Calculated properties

| crystal | system | theory | remark | O–Si bond length [Å] | substrate–adsorbate bond distance d(O–S) [Å] | length of the hydrogen bond accepted from oxygen, measured between H and the acceptor [Å] |
|---|---|---|---|---|---|---|
| amorphous SiO2 with 4.1 OH per nm² | surface O atom (bonded to Si, and to S of the adsorbate; accepting an H bond from O; 0.9 Å below the adsorbate-free surface's top heavy atom) beside reacted SO2 (inserted into a surface Si-O bond), coverage 0.69 per nm² | r2SCAN+rVV10 | one small patch, and a learned potential made the glass; the surface is metastable, as it has a lower form; other products may be lower | 1.68 | 1.63 | 2.00 |